Relaxed structures from a DFT study of interstitial Ni at the As core of the perfect 60° dislocation in GaAs (F-43m)

They can include metastable forms and reference structures, such as a clean host or a free molecule. Learned potentials proposed many of the starting structures, and made any amorphous part.

The defect in the dipole's cell (As288Ga288Ni), relaxed in r2SCAN:
577
Lattice="18.9511 -19.7375 -0.8986 22.6495 19.7375 0.508 0 0 16.0337" pbc="T T T"
As 24.816 -0.434 -0.231
As 23.019 -3.712 0.019
Ga 18.332 -2.894 0.03
Ga 25.322 -2.87 0.015
Ga 23.184 -6.176 0.146
As 20.644 -16.866 0.209
Ga 23.022 -16.028 0.201
As 23.189 -13.562 0.233
Ga 25.55 -12.764 0.241
As 25.607 -10.273 0.227
Ga 20.93 -9.459 0.228
As 20.879 -6.999 0.177
As 27.96 -6.916 0.202
As 16.092 -3.733 0.17
As 30.34 -3.432 0.186
Ga 16.122 -16.039 0.269
As 16.275 -13.585 0.33
Ga 18.581 -12.749 0.267
As 18.628 -10.296 0.273
Ga 27.951 -9.433 0.259
Ga 16.275 -6.177 0.257
Ga 30.302 -5.988 0.266
Ga 14.072 -9.473 0.398
As 14.02 -7.049 0.411
Ga 11.683 -2.983 0.448
As 11.173 -0.59 0.36
As 11.788 -10.283 0.518
Ga 32.879 -2.737 0.491
Ga 9.49 -6.349 0.634
As 7.176 -7.039 0.731
As 40.429 -0.44 0.663
As 33.502 -0.316 0.735
Ga 35.914 0.445 0.692
As 9.502 -3.962 0.761
As 36.459 2.868 0.838
Ga 5.18 -2.86 0.882
Ga 1.201 0.436 1.047
Ga 32.135 3.974 1.006
Ga 34.444 7.048 0.964
As 5.715 -0.441 1.077
Ga 8.137 0.332 1.075
As 8.802 2.754 1.118
As 29.899 3.114 1.14
As 32.13 6.363 1.061
As 14.348 -0.59 1.186
Ga 11.308 3.507 1.203
As 11.296 6.04 1.208
Ga 27.56 7.078 1.239
Ga 29.82 10.289 1.167
As 25.31 6.187 1.348
Ga 13.644 6.928 1.308
As 13.655 9.45 1.262
As 27.527 9.499 1.258
Ga 16.001 10.272 1.34
Ga 22.974 10.279 1.349
As 16.065 12.761 1.348
Ga 25.336 13.587 1.342
As 16.228 2.868 1.409
Ga 25.437 3.742 1.407
As 18.399 6.156 1.393
Ga 20.707 6.981 1.395
As 20.669 9.442 1.371
As 23.031 12.736 1.379
Ga 18.426 13.556 1.393
As 25.511 16.038 1.423
As 23.201 2.856 1.494
Ga 18.542 3.692 1.467
As 18.624 16.02 1.456
Ga 21 16.861 1.465
Ga 16.588 0.428 1.567
As 21.346 -0.452 1.741
Ga 23.605 0.417 1.729
As 28.271 -0.356 1.769
Ga 21.795 -2.892 1.993
As 19.524 -3.729 2.055
As 26.606 -3.655 2.062
Ga 28.949 -2.768 2.118
Ga 30.265 0.907 2.062
Ga 19.536 -16.028 2.222
Ga 22.039 -12.739 2.239
As 22.095 -10.274 2.232
Ga 24.423 -9.454 2.222
As 17.431 -7.034 2.245
As 24.391 -6.978 2.165
Ga 19.704 -6.183 2.176
Ga 26.717 -6.135 2.183
Ga 14.982 -2.853 2.206
As 17.199 -16.886 2.26
As 19.71 -13.571 2.264
Ga 15.18 -12.732 2.349
As 29.115 -10.309 2.281
Ga 17.489 -9.475 2.283
As 31.477 -6.884 2.301
As 15.201 -10.299 2.383
Ga 12.89 -6.242 2.436
Ga 33.855 -6.121 2.448
As 12.794 -3.822 2.429
Ga 10.645 -9.509 2.545
As 34.016 -3.636 2.502
As 10.63 -7.108 2.609
Ga 36.454 -2.863 2.567
As 36.97 -0.433 2.685
Ga 39.354 0.418 2.677
Ga 6.081 -6.207 2.759
Ga 8.479 -3.092 2.809
Ga 32.568 0.732 2.782
As 6.174 -3.775 2.861
Ga 35.46 3.789 2.862
As 35.538 6.211 2.945
As 2.273 -0.419 3.047
Ga 12.958 0.258 3.022
As 33.168 3.087 2.978
As 9.07 -0.724 3.104
Ga 4.651 0.434 3.076
As 5.198 2.862 3.102
Ga 7.64 3.626 3.123
Ga 30.996 7.122 3.088
As 30.97 9.524 3.149
As 12.609 2.733 3.201
Ga 28.756 3.907 3.162
As 7.754 6.117 3.15
As 28.717 6.315 3.225
Ga 10.13 6.902 3.21
Ga 12.486 10.322 3.247
Ni 15.249 -0.53 3.314
As 14.866 6.106 3.336
As 24.111 9.45 3.345
Ga 26.393 10.304 3.278
As 26.431 12.74 3.329
As 26.592 2.915 3.416
Ga 14.958 3.609 3.386
As 21.872 6.146 3.404
Ga 17.194 6.957 3.386
Ga 24.152 6.999 3.356
As 17.174 9.438 3.352
Ga 19.505 10.258 3.375
As 19.572 12.725 3.394
Ga 21.902 13.561 3.393
Ga 24.436 16.885 3.441
As 19.735 2.842 3.499
Ga 22.017 3.685 3.481
As 22.1 16.019 3.459
As 17.821 -0.517 3.75
Ga 20.094 0.388 3.68
Ga 27.036 0.499 3.719
As 24.817 -0.435 3.773
As 23.019 -3.712 4.028
Ga 25.321 -2.871 4.022
Ga 18.36 -2.923 4.065
As 20.643 -16.865 4.218
Ga 23.021 -16.027 4.211
As 23.187 -13.561 4.242
As 25.606 -10.274 4.235
Ga 20.929 -9.462 4.236
As 20.88 -7.003 4.186
As 27.958 -6.916 4.21
Ga 23.183 -6.176 4.155
As 16.14 -3.824 4.177
As 30.338 -3.432 4.193
Ga 16.121 -16.039 4.277
As 16.274 -13.586 4.339
Ga 18.58 -12.75 4.277
Ga 25.549 -12.764 4.251
As 18.627 -10.298 4.284
Ga 27.951 -9.435 4.268
Ga 16.291 -6.247 4.265
Ga 30.3 -5.989 4.274
Ga 14.068 -9.489 4.404
As 14.019 -7.07 4.416
Ga 11.683 -3.001 4.448
As 11.191 -0.611 4.38
As 11.783 -10.291 4.526
Ga 32.877 -2.737 4.499
Ga 9.488 -6.359 4.64
As 7.173 -7.044 4.738
As 40.428 -0.44 4.672
As 33.5 -0.316 4.743
Ga 35.912 0.445 4.7
As 9.502 -3.974 4.769
As 36.458 2.867 4.846
Ga 5.177 -2.86 4.887
Ga 32.134 3.971 5.014
Ga 34.441 7.042 4.971
As 5.716 -0.442 5.08
Ga 8.139 0.332 5.074
Ga 1.2 0.437 5.056
As 8.808 2.747 5.129
As 29.898 3.111 5.148
As 32.128 6.359 5.069
Ga 11.333 3.449 5.206
As 11.307 6.003 5.226
Ga 27.559 7.076 5.246
Ga 29.818 10.286 5.175
Ga 13.644 6.919 5.314
As 13.655 9.443 5.27
As 27.525 9.497 5.265
Ga 15.999 10.269 5.347
Ga 25.335 13.585 5.349
As 16.235 2.795 5.444
Ga 25.435 3.74 5.413
As 18.395 6.14 5.402
As 25.309 6.185 5.356
Ga 20.702 6.973 5.402
As 20.666 9.436 5.378
Ga 22.971 10.276 5.356
As 23.03 12.733 5.387
As 16.064 12.758 5.356
Ga 18.425 13.554 5.401
As 25.509 16.037 5.429
As 14.554 -0.695 5.55
As 23.199 2.854 5.501
Ga 18.53 3.67 5.482
As 18.623 16.019 5.465
Ga 20.999 16.861 5.474
As 21.337 -0.453 5.738
Ga 23.597 0.412 5.726
As 28.27 -0.356 5.775
Ga 16.714 0.351 5.755
Ga 21.804 -2.887 6.008
As 19.544 -3.748 6.078
As 26.605 -3.654 6.07
Ga 28.948 -2.768 6.125
Ga 30.264 0.905 6.07
Ga 19.534 -16.028 6.231
Ga 22.037 -12.738 6.248
As 22.094 -10.274 6.242
Ga 24.422 -9.454 6.23
As 24.391 -6.978 6.173
Ga 19.712 -6.197 6.193
Ga 26.716 -6.133 6.19
Ga 15.005 -3.016 6.188
As 17.197 -16.886 6.268
As 19.708 -13.571 6.274
As 29.116 -10.316 6.287
Ga 17.491 -9.486 6.302
As 17.438 -7.048 6.271
As 31.476 -6.885 6.308
Ga 15.179 -12.735 6.359
As 15.2 -10.303 6.393
Ga 12.877 -6.275 6.438
As 12.777 -3.864 6.433
Ga 33.854 -6.122 6.456
As 34.016 -3.637 6.51
Ga 10.639 -9.524 6.554
As 10.618 -7.126 6.617
Ga 36.453 -2.863 6.575
As 36.969 -0.433 6.693
Ga 39.352 0.418 6.685
Ga 6.079 -6.209 6.765
Ga 8.467 -3.1 6.806
Ga 32.567 0.731 6.791
As 6.164 -3.779 6.866
Ga 35.459 3.788 6.871
As 33.167 3.086 6.987
As 35.537 6.209 6.954
As 9.05 -0.733 7.101
As 2.275 -0.419 7.054
Ga 4.655 0.434 7.082
As 5.201 2.862 7.11
Ga 7.645 3.623 7.132
Ga 30.993 7.116 7.096
As 12.66 2.701 7.236
Ga 28.754 3.904 7.169
As 7.755 6.114 7.158
As 28.714 6.311 7.233
Ga 10.135 6.892 7.214
As 30.964 9.516 7.157
Ga 13.116 0.223 7.284
As 14.872 6.114 7.341
Ga 12.485 10.32 7.253
Ga 26.394 10.304 7.285
As 26.429 12.739 7.337
As 26.59 2.913 7.423
Ga 14.985 3.625 7.396
As 21.877 6.156 7.412
Ga 17.2 6.96 7.392
Ga 24.156 7.005 7.364
As 17.177 9.439 7.36
As 24.112 9.454 7.352
Ga 19.507 10.259 7.382
As 19.573 12.726 7.402
Ga 21.903 13.561 7.401
Ga 24.437 16.886 7.448
As 19.757 2.846 7.512
Ga 22.029 3.7 7.489
As 22.101 16.019 7.467
Ga 20.184 0.402 7.731
Ga 27.033 0.497 7.724
As 17.945 -0.468 7.788
As 24.813 -0.435 7.779
As 23.024 -3.712 8.041
Ga 25.325 -2.868 8.033
Ga 18.365 -2.9 8.058
As 20.642 -16.865 8.226
Ga 23.02 -16.028 8.218
As 23.186 -13.561 8.25
As 25.606 -10.273 8.242
Ga 20.931 -9.465 8.25
As 20.884 -7.006 8.203
As 27.958 -6.914 8.216
Ga 23.186 -6.176 8.165
As 16.147 -3.811 8.193
As 30.338 -3.431 8.201
Ga 16.12 -16.039 8.287
As 16.273 -13.586 8.349
Ga 18.58 -12.753 8.29
Ga 25.548 -12.763 8.256
As 18.629 -10.301 8.302
Ga 27.95 -9.432 8.27
Ga 16.29 -6.24 8.282
Ga 30.3 -5.987 8.28
Ga 14.071 -9.487 8.414
As 14.018 -7.066 8.426
Ga 11.658 -3.025 8.441
As 11.159 -0.642 8.365
As 11.785 -10.291 8.535
Ga 32.877 -2.737 8.507
Ga 9.481 -6.368 8.648
As 7.167 -7.048 8.746
As 40.428 -0.439 8.68
Ga 35.912 0.445 8.709
As 9.479 -3.984 8.771
As 33.5 -0.316 8.751
Ga 5.176 -2.859 8.895
As 36.457 2.867 8.855
Ga 32.134 3.971 9.023
Ga 34.442 7.042 8.981
As 5.716 -0.442 9.088
Ga 8.141 0.333 9.08
Ga 1.2 0.437 9.063
As 8.818 2.746 9.136
As 32.128 6.359 9.077
As 29.897 3.112 9.157
Ga 11.354 3.442 9.221
As 11.311 6 9.231
Ga 29.815 10.282 9.183
Ga 13.646 6.923 9.319
Ga 27.56 7.076 9.255
As 13.655 9.446 9.276
As 27.523 9.496 9.274
Ga 25.44 3.743 9.422
As 18.4 6.146 9.41
As 25.311 6.188 9.365
Ga 20.706 6.979 9.411
As 20.668 9.441 9.386
Ga 16.001 10.271 9.354
Ga 22.973 10.279 9.364
As 23.03 12.735 9.395
As 16.065 12.759 9.364
Ga 18.426 13.555 9.409
Ga 25.335 13.586 9.357
As 25.509 16.038 9.437
As 14.448 -0.57 9.464
As 16.244 2.823 9.453
As 23.206 2.858 9.51
Ga 18.547 3.678 9.489
As 18.624 16.019 9.472
Ga 20.999 16.861 9.482
Ga 16.667 0.371 9.694
As 21.381 -0.446 9.776
As 28.269 -0.356 9.783
Ga 23.629 0.421 9.751
Ga 21.81 -2.886 10.02
As 19.54 -3.728 10.081
As 26.607 -3.654 10.08
Ga 14.941 -2.93 10.127
Ga 28.95 -2.767 10.134
Ga 30.264 0.905 10.076
Ga 19.535 -16.03 10.24
Ga 24.424 -9.454 10.239
As 24.393 -6.978 10.183
Ga 19.71 -6.182 10.2
Ga 26.717 -6.133 10.198
As 17.198 -16.887 10.277
As 19.71 -13.573 10.286
Ga 22.038 -12.74 10.258
As 22.096 -10.275 10.254
As 29.115 -10.305 10.289
Ga 17.49 -9.477 10.314
As 17.436 -7.035 10.286
As 31.477 -6.881 10.315
Ga 15.18 -12.732 10.369
As 15.201 -10.298 10.405
Ga 12.878 -6.264 10.446
As 12.755 -3.849 10.436
Ga 33.856 -6.12 10.463
As 34.017 -3.635 10.518
Ga 10.641 -9.519 10.562
As 10.619 -7.12 10.626
Ga 36.454 -2.863 10.584
As 36.97 -0.432 10.702
Ga 39.354 0.418 10.694
Ga 6.08 -6.207 10.775
Ga 8.47 -3.092 10.818
Ga 32.566 0.731 10.8
As 6.167 -3.775 10.875
Ga 35.459 3.789 10.88
As 33.167 3.087 10.996
As 35.537 6.211 10.964
As 9.052 -0.72 11.114
As 2.273 -0.419 11.061
Ga 4.651 0.434 11.088
As 5.2 2.862 11.115
Ga 7.644 3.625 11.134
Ga 30.995 7.118 11.105
Ga 28.757 3.906 11.179
As 7.755 6.117 11.162
As 28.716 6.313 11.242
Ga 10.13 6.907 11.209
As 30.966 9.519 11.166
Ga 13.142 0.228 11.327
As 12.656 2.708 11.264
As 14.872 6.125 11.348
Ga 12.485 10.327 11.257
Ga 26.395 10.306 11.294
As 26.43 12.742 11.346
As 26.594 2.915 11.433
Ga 14.976 3.638 11.402
As 21.879 6.159 11.42
Ga 17.202 6.965 11.398
Ga 24.158 7.007 11.373
As 17.178 9.443 11.368
As 24.113 9.456 11.361
Ga 19.508 10.262 11.39
As 19.574 12.728 11.411
Ga 21.904 13.562 11.409
As 19.76 2.855 11.521
Ga 22.034 3.702 11.498
As 22.101 16.02 11.476
Ga 24.438 16.885 11.457
As 17.895 -0.45 11.748
Ga 20.155 0.408 11.724
Ga 27.046 0.5 11.74
As 24.829 -0.433 11.798
Ga 25.328 -2.869 12.044
As 23.025 -3.711 12.052
Ga 18.341 -2.883 12.052
As 20.645 -16.867 12.234
Ga 23.022 -16.029 12.225
As 25.608 -10.273 12.25
As 20.882 -6.998 12.209
As 27.96 -6.913 12.225
Ga 23.187 -6.175 12.175
As 16.103 -3.749 12.159
As 30.339 -3.43 12.21
Ga 16.121 -16.038 12.295
As 23.189 -13.563 12.258
Ga 25.55 -12.763 12.263
Ga 18.581 -12.749 12.299
As 18.628 -10.295 12.311
Ga 20.931 -9.459 12.257
Ga 27.951 -9.43 12.278
Ga 16.274 -6.192 12.277
Ga 30.302 -5.987 12.29
As 16.275 -13.584 12.358
Ga 14.071 -9.476 12.423
As 14.016 -7.052 12.436
As 11.168 -0.627 12.381
As 11.786 -10.285 12.544
Ga 11.654 -3.01 12.46
Ga 32.878 -2.736 12.516
Ga 9.482 -6.361 12.657
As 40.43 -0.44 12.689
Ga 35.913 0.445 12.718
As 7.169 -7.045 12.755
As 9.478 -3.977 12.784
As 33.5 -0.315 12.76
Ga 5.179 -2.858 12.906
As 36.458 2.868 12.864
Ga 32.135 3.974 13.032
Ga 34.444 7.047 12.99
As 5.711 -0.44 13.094
Ga 8.131 0.336 13.095
Ga 1.203 0.436 13.073
As 8.809 2.754 13.141
As 32.13 6.362 13.087
As 29.898 3.114 13.167
Ga 11.323 3.502 13.204
As 11.3 6.038 13.229
Ga 29.817 10.284 13.192
Ga 13.643 6.939 13.322
Ga 27.56 7.078 13.264
As 13.655 9.457 13.283
As 27.525 9.498 13.283
Ga 25.441 3.743 13.431
As 18.401 6.153 13.418
As 25.312 6.189 13.373
Ga 20.708 6.982 13.419
As 20.669 9.443 13.395
Ga 16.002 10.275 13.362
Ga 22.974 10.28 13.373
As 23.031 12.737 13.404
As 16.066 12.763 13.372
Ga 18.427 13.557 13.418
Ga 25.336 13.587 13.367
As 25.51 16.039 13.447
As 14.441 -0.551 13.467
As 16.242 2.84 13.454
As 23.206 2.86 13.519
Ga 18.548 3.687 13.497
As 18.625 16.021 13.481
Ga 21.001 16.861 13.491
Ga 16.663 0.395 13.689
As 21.359 -0.443 13.771
As 28.274 -0.355 13.798
Ga 23.615 0.421 13.754
Ga 21.797 -2.883 14.022
As 19.523 -3.718 14.078
As 26.609 -3.655 14.09
Ga 28.953 -2.768 14.145
Ga 30.267 0.909 14.092
Ga 19.537 -16.031 14.247
Ga 24.425 -9.455 14.247
As 24.395 -6.979 14.191
Ga 19.702 -6.174 14.203
Ga 26.719 -6.135 14.208
Ga 14.942 -2.918 14.154
As 17.199 -16.887 14.285
As 19.712 -13.574 14.291
Ga 22.04 -12.739 14.265
As 22.097 -10.274 14.26
As 29.114 -10.301 14.3
Ga 17.484 -9.458 14.316
As 17.422 -7.009 14.283
As 31.478 -6.881 14.325
Ga 15.181 -12.728 14.376
As 15.2 -10.293 14.412
As 12.755 -3.835 14.449
Ga 12.878 -6.253 14.461
Ga 33.856 -6.12 14.473
As 34.017 -3.635 14.527
Ga 10.642 -9.513 14.572
As 10.621 -7.113 14.635
Ga 36.454 -2.863 14.592
As 36.97 -0.432 14.71
Ga 39.354 0.417 14.702
Ga 6.08 -6.208 14.785
Ga 8.469 -3.088 14.834
Ga 32.57 0.733 14.809
As 6.168 -3.778 14.886
Ga 35.461 3.791 14.888
As 33.169 3.089 15.004
As 35.539 6.214 14.972
As 9.039 -0.72 15.122
As 2.277 -0.419 15.072
Ga 4.656 0.433 15.101
Ga 12.962 0.363 15.13
As 5.2 2.862 15.125
Ga 7.641 3.628 15.144
Ga 30.995 7.121 15.114
As 12.617 2.806 15.241
Ga 28.755 3.908 15.188
As 7.754 6.119 15.172
Ga 10.126 6.915 15.222
As 30.968 9.522 15.174
As 28.716 6.315 15.251
Ga 12.486 10.325 15.27
Ga 26.395 10.306 15.303
As 26.592 2.915 15.442
Ga 14.975 3.664 15.396
As 14.867 6.143 15.352
As 21.879 6.159 15.429
Ga 17.202 6.971 15.407
Ga 24.158 7.006 15.381
As 17.178 9.447 15.376
As 24.113 9.455 15.37
Ga 19.509 10.263 15.399
As 19.574 12.729 15.42
As 26.431 12.741 15.355
Ga 21.904 13.562 15.418
As 19.757 2.858 15.529
Ga 22.033 3.703 15.507
As 22.102 16.02 15.485
Ga 24.44 16.886 15.467
As 17.889 -0.453 15.742
Ga 20.149 0.411 15.729
Ga 27.037 0.499 15.747
